compound	system	theory	remark	result
amorphous multicomponent oxide with In, Ga and Zn cations in a mole ratio of 5:1:3	In atom (bonded to 5 O at 2.10 to 2.17 Å), defect-free, melt-quenched sample 2	r2SCAN with semicore states	such values missed their lab check, which had only other elements; a learned potential made the glass	nuclear quadrupole interaction constant C_Q(¹¹⁵In) 314 MHz
isolated In atom dissolved in bond-switching-generated amorphous SiO₂ of standard density	cell average, taking the minimum-energy configuration from each cell	HSE06 on r2SCAN geometries	not checked against measurements; the glass is a bond-switching model	transition level ε(3+/+) measured from the VBM 0.61 eV; transition level ε(+/0) measured from the VBM 5.89 eV
amorphous Si₃N₄ film surface with NH₂ and NH site densities of 4.3 and 4.3 nm⁻², respectively	(cyclopentadienyl)tris(dimethylamido)zirconium adsorbed, in-plane cell area 1.16 nm², pressure of the gas 10 Pa	transition-state theory on HSE06-D3(BJ)//r2SCAN+rVV10	not checked against measurements; one patch of a glass that a learned potential made; the slab has a lower form	base-10 logarithm of the equilibrium fractional coverage of the intact adsorbate at 250 °C, without reactions -4.3
Si₂Cl₆ adsorbed on H-terminated 4H-SiC(0001), with one H on each top Si atom	associative (non-dissociative) adsorption at 1.02 nm⁻²	HSE06-D3//r2SCAN+rVV10	not checked against measurements	E_slab+ads − E_slab − E_ads,free -0.58 eV